[r2SCAN meta-GGA] Pd3PtNi4Ge2Ti2 [I4mm]: calculated VBM–CBM gap = 0.00 eV
[HISS] Cs2AgCl7 [I4/mmm], (010) surface, 15.1 Å film: electron affinity χ = 5.91 eV
[PBEsol+DMFT] VMo2S4 [P-1], Cr substituting for V, 1 in 4: largest lasting magnetic moment of any d shell in the paramagnetic regime = 3.102 Bohr magnetons, maximum equal-time d-shell moment = 3.385 Bohr magnetons
[r2SCAN meta-GGA] Ta4NbGe [Amm2]: cell volume per atom = 17.5 Å3/atom
[r²SCAN+D3(BJ)-ATM] CaPd2Sn(10-10) surface [P63/mmc], slab thickness = 11.8 Å: work function φ = 3.44 eV
[DFT (PBEsol)] CdSe [Fm-3m], Sb substituting for Se, 1 in 27: density of states within about 0.4 eV of the Fermi energy = 0.226 states/eV per atom
[r²SCAN+SOC] Sr2CaPd4In3 [C222], potassium replacing strontium, 1 of 6 replaced: density of states within about 0.4 eV of the Fermi energy = 0.505 states/eV per atom
[MS-B86bl] Pt2PdCu3 [P4/mmm] (remark: doubtful: it includes the strain energy of another functional's geometry): ΔHf = -0.12 eV per atom
[HSE06 hybrid DFT] Ti2IrSi2(100) surface [P4/mbm], slab thickness = 9.1 Å: calculated VBM–CBM gap = 0.00 eV
[r2SCAN meta-GGA] Sc2TaNbO8 [Immm], nitrogen replacing oxygen (next to 2 Sc and 1 Ta), with 12.5% nitrogen (remark: doubtful): largest on-site spin moment = 0.553 Bohr magnetons
[r2SCAN meta-GGA] Li2CaBr4(010) surface [C2/m], slab thickness = 8.5 Å: ionisation energy = 6.94 eV
[WC] Ti2TaNi(110) surface [P4/mmm], slab thickness = 8.4 Å (remark: doubtful: it includes the strain energy of another functional's geometry): specific surface energy = 2.22 J m-2
[rVV10] Nb2Mo3S7Se3 [Cm], neutral niobium on the molybdenum site (next to 3 S and 3 Se), 45-atom cell, chemical potentials of the pure elements: ΔEf = -0.60 eV
[r²SCAN+SOC] YScAgCu [P4mm], palladium replacing copper, 1 of 8 replaced (remark: doubtful: it includes the strain energy of another functional's geometry): ΔE_sub = -1.31 eV
[DFT (PBEsol)] SnSiO4 [Cmmm], neutral fluorine interstitial, calculated in a cell of 24 atoms (remark: doubtful): calculated largest Eg near the Fermi energy = 1.313 eV
[HSE06 hybrid DFT] Cd2OS(110) surface [I-42d], slab thickness = 5.8 Å: calculated VBM–CBM gap = 2.36 eV